Computed values

Within DFT-r2SCAN, AgPt$_{2}$Pd (R$\bar{3}$m) is found to have an average energy of the filled Ag d states of -4.44 eV.